First-principles data

Crystal  Space group  Case  Method  Remark  Result
the reaction RuCl2(CO)3(g) + 3/2 O2(g) → Ru(s) + 3 CO2(g) + Cl2(g)  -  -  ωB97M-V with measured sublimation enthalpies  this method missed its lab check  ΔH_r at 298 K -6.13 eV
the gas-phase reaction RuHF2 → RuF + HF  -  -  ωB97M(2)//PBE0-D3(BJ)  not checked against measurements; spin-orbit coupling is treated only roughly  enthalpy of reaction at 298 K 188.8 kJ/mol
Cu2O  Pn-3m  Cl on O's site next to a vacancy of O, charge -1, atom: Cu with 1 Cl at 2.15 Å and 5 Cu at 2.34 to 2.65 Å, part of the defect  HSE06 ΔSCF on r²SCAN geometries  such values missed their lab check, which had only other elements  Cu 2p core-electron binding energy shift (ΔCEBE) relative to the pristine lattice -0.31 eV
corundum (Al2O3)  -  S_{O}, net spin 1 μB at charge +3 and 0 μB at charge +2, in a metastable form at charge +2  HSE06  it has rearranged away from the named sites; one charge is never the lowest (negative U); such values missed their lab check  Franck–Condon shift d_FC in charge state +3, from the geometry of charge state +2 1.80 eV; Franck–Condon shift d_FC in charge state +2, from the geometry of charge state +3 2.82 eV
Pd single atom on a free-standing 1H-MoSe2 monolayer with a single O-for-Se substitution in the top Se layer  -  where it lands from above  r²SCAN+rVV10  -  Pd Bader charge 0.13 e; Hirshfeld atomic spin moment, Pd 0.00 μB; total spin moment M_tot 0 μB; closest Pd–Se distance 2.39 Å; closest Pd–Mo distance 2.79 Å
tetragonal (P42/nmc) ZrO2 with Sn on 6.25% of the cation sites  -  stress-free, one quasi-random Zr30Sn2O64 cell  PBEsol  the same calculation in r2SCAN+rVV10 missed its lab check  orientationally averaged static dielectric constant, clamped cell 59.3; smallest principal static relative permittivity, strain-clamped 26.4; middle principal static relative permittivity at fixed strain 69.3; largest principal static relative permittivity ε^S 82.2
α-cristobalite SiO2(101) with 4.9 single silanols per nm²  -  reaction O-H* + W(NtBu)2(NMe2)2 → O-W(NtBu)2(NMe2)* + HNMe2 (first ligand exchange), 1.63 nm² cell  RPBE//r²SCAN+rVV10  r2SCAN+rVV10 missed its lab check on barriers  activation energy with respect to the adsorbed reactant -0.09 eV; saddle-point energy relative to the separated reactants 0.27 eV; E_b,rev referenced to the adsorbed products -0.26 eV; overall energy barrier including desorption (largest rise from any state to a later one) 0.52 eV
C dangling bond (three Si back bonds) near the interface of SiO2 with the polar faces of 4H-SiC  -  0.8 Å into the 4H-SiC from interface 2, the C face, (000-1), of 4H-SiC against SiO2, total charge 0, reaction: C• + NH3 → C-NH2 + H  HISS  one path at one site in one model; not checked against measurements  initial-state energy on the reaction path, measured from the bare neutral dangling bond and isolated NH3 -0.61 eV; energy of the transition state with respect to the neutral dangling bond plus free NH3 3.08 eV; E_FS relative to neutral DB + NH3(g) 1.80 eV
reaction Mo((CH3)3CN)2Cl2(g) + 2 Zn(C2H5)2(g) → Mo(s) + 2 Zn(C2H5)Cl(g) + 2 CH3C(CH2)CH3(g) + 2 C2H4(g) + 2 H2(g) + N2(g)  -  -  r²SCAN+rVV10//rev-vdW-DF2  this method missed its lab check, putting depositions too far uphill  electronic reaction energy ΔE_r 3.03 eV; free energy change of the reaction at 200 °C, 1 bar of each gas -1.79 eV; free energy change of the reaction at 300 °C, 1 bar of each gas -2.65 eV; free energy change of the reaction at 400 °C, 1 bar of each gas -3.51 eV
reaction AlH2(acac)* → AlH(acac)* + H* on Al/Ir-terminated IrAl(110)  -  acac: acetylacetonate  harmonic transition-state theory on r²SCAN+rVV10//rev-vdW-DF2  the same calculation in rev-vdW-DF2 missed its lab check on barriers  log10 of the reactive sticking coefficient at 300 °C 0.0
the gas-phase dissociation YH2(OH) → YH(OH) + H  -  -  PBE0-D3(BJ)//ωB97X-D3(BJ)  not checked against measurements  bond dissociation energy (BDE) at 0 K 2.84 eV
hydroxylated monoclinic HfO2(-111) with terminal and bridging OH densities of 2.3 and 2.3 nm⁻² respectively  -  band of the bend of OH bonded to two Hf (the higher in wavenumber of 2 such; one mode per cell) at the reacting site before the step Mo(CO)6 → Mo(CO)5* + CO, 1.3 nm² cell  PBEsol  such values missed their lab check in r2SCAN+rVV10  harmonic vibrational frequency 1147 1/cm
Ta2N  P-31m  O trapped at a vacancy of Ta, O next to 5 Ta and 2 N, including the vacancy's formation, O taken from O2 gas, removed Ta referred to the pure element  r2SCAN  not checked against measurements  dissolution energy neglecting zero-point vibrations -0.85 eV; zero-point-corrected energy of solution ΔE_sol -0.82 eV
dissociation of adsorbed H2 into 2 H adatoms on the Si-terminated CoSi2(111) surface  -  -  harmonic transition-state theory on optB88-vdW//rev-vdW-DF2  the same calculation in rev-vdW-DF2 missed its lab check on barriers; the saddle is mainly another motion than the bond's breaking  log10(k_1/s⁻¹), forward step, T = 200 °C 4.4; log10(k_1/s⁻¹), forward step, T = 300 °C 5.5; log10(k_1/s⁻¹), forward step, T = 400 °C 6.3; common logarithm of the rate constant of the back reaction in s⁻¹ per site, at 300 °C and unit coverages 4.3; log10 of the reactive sticking coefficient at 300 °C -5.6
a-Ga-Zn-O (cation ratio Ga:Zn = 1:1)  -  Zn atom (bonded to 5 O; 3.91 Å from the defect) at an O vacancy holding one H (charge -1; as H on metal; the missing O was bonded to 2 Ga and 2 Zn; nearest metals Ga at 1.5 Å, Ga at 1.6 Å, Zn at 1.9 Å, Zn at 2.4 Å and Zn at 2.9 Å)  r2SCAN  not checked against measurements; a learned potential made the glass; metals trap two of the electrons, and in HSE06 such forms are almost never as stable as charge +1; without the cell's charged background, about 0.2 eV higher per unit of positive charge; with the core hole its sign may differ  Zn 1s XPS binding energy shift (initial-state approximation) referenced to the mean of all Zn sites in the defect-free film -0.17 eV; Zn 1s binding energy shift in the initial-state approximation, relative to the same atom without the defect -0.12 eV
Hf  P63/mmc  N migration by the interstitial mechanism, at the highest saddle for diffusion in three dimensions, N next to 3 Hf  r2SCAN  rough, from a coarse k-mesh  V_rel 10.4 Å^3
wurtzite Al0.75Sc0.25N with Y on 16.7% of the cation sites  -  stress-free, one quasi-random Al28Sc12Y8N48 cell, uniform polarization reversal through the layered hexagonal structure  r²SCAN+rVV10  -  transition-state volume per cation 23.67 Å^3; ratio of lattice constants c/a at the transition state 1.267; calculated E_gap (at the transition state) 1.77 eV
SrTiO3 in its perovskite form  -  (001) film clamped to the lattice of SrNbO3, space group Ima2  r²SCAN+rVV10  not checked against measurements  calculated E_gap 2.81 eV
an O vacancy near the interface of amorphous HfO2 on amorphous SiO2  -  5.5 Å into the amorphous HfO2 from interface 1, at a site bonded to 3 Hf  HISS  one site in one model; a lower structure may be missing; the same calculation in HSE06 missed its lab check  +2/+1 CTL referenced to the VBM of amorphous HfO2 4.26 eV
amorphous oxide with a metal composition of In:Ga:Zn = 4:2:3  -  Zn atom (bonded to 4 O; 3.86 Å from the defect) at an O vacancy (charge +2; the missing O was bonded to 2 In and 2 Zn; nearest metals In at 2.2 Å, Zn at 2.3 Å, Zn at 2.4 Å, In at 2.5 Å and In at 3.4 Å)  HSE06 on r²SCAN geometries  such values missed their lab check; a learned potential made the glass  ⁶⁷Zn quadrupolar coupling constant C_Q -20.6 MHz
pair of neutral Ti and Mo atoms in vacuum  -  lowest electronic state found, relative to the separate atoms  scalar-relativistic Hartree-Fock  not checked against measurements  pair interaction energy at an interatomic distance of 1.2 Å 43.65 eV; pair interaction energy at an interatomic distance of 1.3 Å 28.06 eV; pair interaction energy at an interatomic distance of 1.4 Å 18.18 eV; pair interaction energy at an interatomic distance of 1.5 Å 12.40 eV; pair interaction energy at an interatomic distance of 1.6 Å 8.764 eV; pair interaction energy at an interatomic distance of 1.8 Å 5.205 eV
Σ41 (540)[001] symmetric tilt grain boundary in fcc Ir  -  -  PBEsol  not checked against measurements; the work of separation may be too high; may not be converged  work of separation 5.21 J/m²
the gas-phase reaction SiH3(OtBu) → SiH2 + tBuOH  -  -  PBE0-D3(BJ)  -  magnitude of the imaginary frequency at the transition state 1579 1/cm; d(Si-H) of the breaking bond in the transition state 1.647 Å; d(Si-O) of the breaking bond in the transition state 1.828 Å; TS O-H bond distance (bond being made) 1.242 Å
amorphous oxide with a metal composition of In:Ga:Zn = 2:1:3  -  Zn atom (bonded to 4 O; 3.49 Å from the defect) at interstitial H (charge +1; as a hydroxyl; nearest metals In at 2.3 Å, Zn at 2.5 Å, In at 2.6 Å, Zn at 3.0 Å and In at 3.1 Å)  HSE06 on r²SCAN geometries  such values missed their lab check; a learned potential made the glass  ⁶⁷Zn quadrupolar coupling constant C_Q 34.8 MHz